Calculated properties

transition-state theory on rev-vdW-DF2//r2SCAN+rVV10 (no better than guessing on published processes) predicts that the initial uptake of bis(cyclopentadienyl)ruthenium with no inhibitor on Si(110) bearing one H per top Si atom, paired against amorphous SiO<sub>2</sub> with an OH coverage of 4.1 nm⁻² (precursor at 10 Pa) (remark: this method missed its lab check on sticking probabilities; first steps on ideal surfaces, not a film's selectivity; one patch of a glass that a learned potential made; the slab has a lower form; this approach missed its lab check on selectivity) has a log10 of the uptake rate on H-terminated Si(110) over that on SiO<sub>2</sub> at 150 °C of -7.7, a log10 of the uptake rate on H-terminated Si(110) over that on SiO<sub>2</sub> at 250 °C of -6.9 and a log10 of the uptake rate on H-terminated Si(110) over that on SiO<sub>2</sub> at 350 °C of -6.3.